First-principles data

[r2SCAN+SOC] LaNiAuSn2 in Cmme: mean density of states in a window of roughly ±0.4 eV centred on EF = 0.399 states/eV per atom
[PBEsol] L12-ordered Fe₃Pt, Ni_Fe center, 1/24 substitution: mean density of states in a window of roughly ±0.4 eV centred on EF = 1.179 states/eV per atom, spin polarization near EF = -27.95 %, highest spin moment of any atom = 2.673 μB
[HSEsol] TiNb₄WC₄ in P-1, No. 2, Mg_Ti center, 1/4 substitution: mean density of states in a window of roughly ±0.4 eV centred on EF = 0.282 states/eV per atom
[BEEF-vdW] WPd₁₂Sn₃ in P4/mmm, No. 123, Pt_Pd center (site 3 of 5), 8.33% Pt substitution: mean density of states in a window of roughly ±0.4 eV centred on EF = 0.521 states/eV per atom
[PBEsol] Ni₂CuSn in Pmmm, No. 47: mean density of states in a window of roughly ±0.4 eV centred on EF = 0.567 states/eV per atom, Hill shear modulus = 61.07 GPa, modulus of elasticity (Hill average) = 163.7 GPa, highest Γ-point phonon frequency of the simulation cell = 245.5 cm⁻¹, Hill-averaged Poisson ratio = 0.340, polycrystalline longitudinal sound velocity = 5.101 km s⁻¹
[LAK] BiSbAs2 in Pm: mean density of states in a window of roughly ±0.4 eV centred on EF = 0.103 states/eV per atom
[vdW-DF3-opt2] CaPtP in P-6m2, Ag substituting for Pt, 12.5% Ag: mean density of states in a window of roughly ±0.4 eV centred on EF = 0.400 states/eV per atom
[HSEsol] Ag₅InSn in C2/c, No. 15: mean density of states in a window of roughly ±0.4 eV centred on EF = 0.225 states/eV per atom
[PBEsol] Ti₇VMo₄Co₄ in Immm, No. 71, near configuration: mean density of states in a window of roughly ±0.4 eV centred on EF = 0.821 states/eV per atom, pair interaction energy (negative = attractive) = -0.007 eV
[HSE06] Mg₁₄YMn in P-6m2, No. 187, Pb_Mg center (next to 12 Mg), 1/42 substitution: mean density of states in a window of roughly ±0.4 eV centred on EF = 0.401 states/eV per atom, spin polarization near EF = -5.44 %, highest spin moment of any atom = 4.423 μB
[v2-sregTM] Hf₂PdH₂ in I4/mmm, No. 139: mean density of states in a window of roughly ±0.4 eV centred on EF = 0.601 states/eV per atom
[PBEsol] Ir₇Pt in Fm-3m, No. 225: mean density of states in a window of roughly ±0.4 eV centred on EF = 1.071 states/eV per atom
[LDA] ordered TaW₂.₅Mo₀.₅N₄ in P1, No. 1: mean density of states in a window of roughly ±0.4 eV centred on EF = 0.446 states/eV per atom
[r2SCAN+SOC] RhPdCu₆ in P4/mmm, No. 123, neutral v_Pd center, periodic cell with 32 atoms: mean density of states in a window of roughly ±0.4 eV centred on EF = 0.642 states/eV per atom
[LDA] Ti₅GeSb₂ in C2/c, No. 15, Si_Ge center, 1/4 substitution: mean density of states in a window of roughly ±0.4 eV centred on EF = 0.911 states/eV per atom
[HSE06] L12 TiPd₃ in Pm-3m, No. 221, Mn_Ti center, 1/8 substitution: mean density of states in a window of roughly ±0.4 eV centred on EF = 0.140 states/eV per atom, spin polarization near EF = 0.65 %, total spin magnetic moment of the cell = 4.728 μB, highest spin moment of any atom = 4.548 μB
[LDA] cubic zirconium nitride, H_N center, 1/16 substitution: mean density of states in a window of roughly ±0.4 eV centred on EF = 0.320 states/eV per atom
[r2SCAN] Nb₄WC₂N₃ in P3m1, No. 156, O_C center (site 1 of 2), 1/8 substitution: mean density of states in a window of roughly ±0.4 eV centred on EF = 0.256 states/eV per atom
[PBEsol] CrRu3 in P63/mmc: mean density of states in a window of roughly ±0.4 eV centred on EF = 1.064 states/eV per atom, Hill shear modulus = 181.1 GPa, modulus of elasticity (Hill average) = 458.6 GPa, elastic stiffness c11 = 556.9 GPa, elastic stiffness c12 = 210.3 GPa, elastic stiffness c13 = 198.0 GPa
[r2SCAN] 1T-tantalum disulfide, Zn_Ta center, 25% Zn substitution: mean density of states in a window of roughly ±0.4 eV centred on EF = 0.272 states/eV per atom
[LDA] PdCr₂Te₄ in I4₁/amd, No. 141, neutral Pd_Te center, periodic cell with 28 atoms: mean density of states in a window of roughly ±0.4 eV centred on EF = 0.698 states/eV per atom, spin polarization near EF = 24.74 %, total spin magnetic moment of the cell = 21.59 μB, highest spin moment of any atom = 2.909 μB
[HSE06] TiV₃C₂P₂ in P3m1, No. 156 (remark: doubtful: the average over energy may be far from the value at the Fermi level itself, and can even change the other way): mean density of states in a window of roughly ±0.4 eV centred on EF = 0.284 states/eV per atom
[LDA] Hf₃ZrO in Pm-3m, No. 221, N_O center, 1/8 substitution: mean density of states in a window of roughly ±0.4 eV centred on EF = 0.780 states/eV per atom
[PBEsol] YNi3Si3 in I4/mmm, neutral Ni vacancy (5-fold site), 28-atom cell: mean density of states in a window of roughly ±0.4 eV centred on EF = 0.426 states/eV per atom
[rev-vdW-DF2] ordered Ge₁.₇₅Si₀.₂₅C in P3m1, No. 156, neutral Si_Ge center (site 5 of 7), periodic cell with 36 atoms: mean density of states in a window of roughly ±0.4 eV centred on EF = 0.190 states/eV per atom
[rMS-RPBEl] Sc3AsS2 in Immm, neutral S interstitial, 30-atom cell: mean density of states in a window of roughly ±0.4 eV centred on EF = 0.413 states/eV per atom
[HISS] TaSn₃S₇Se in P3m1, No. 156, Sb_Ta center, 1/4 substitution: mean density of states in a window of roughly ±0.4 eV centred on EF = 0.099 states/eV per atom
[r2SCAN] PtCoO₂ in R-3m, No. 166, Sb_Co center, 1/7 substitution: mean density of states in a window of roughly ±0.4 eV centred on EF = 0.436 states/eV per atom
[PBEsol] Ca2PdPtIn12 in I4/mmm: mean density of states in a window of roughly ±0.4 eV centred on EF = 0.333 states/eV per atom, energy of mixing ΔE_mix (reference states: CaPdIn₆ and CaPtIn₆, both in space group P4/mmm) = 0.832 meV per atom
[optB88-vdW] Mg₃ZrPt₂ in Pmc2₁, No. 26, neutral Cᵢ center, periodic cell with 24 atoms: mean density of states in a window of roughly ±0.4 eV centred on EF = 0.419 states/eV per atom
[r2SCAN+D3(BJ)] Ag₂Cu₃Al₂ in R3m, No. 160, neutral Ag_Al center (next to 6 Al and 6 Cu), periodic cell with 28 atoms: mean density of states in a window of roughly ±0.4 eV centred on EF = 0.276 states/eV per atom
[r2SCAN+D3(BJ)] Cu₄GaGe in Imma, No. 74, Pt_Cu center (next to 7 Cu, 4 Ga and 1 Ge), 3.12% Pt substitution (remark: doubtful: the cells may differ in a second way, such as a distortion that only some of them made, so their differences needn't come from the stated change): mean density of states in a window of roughly ±0.4 eV centred on EF = 0.229 states/eV per atom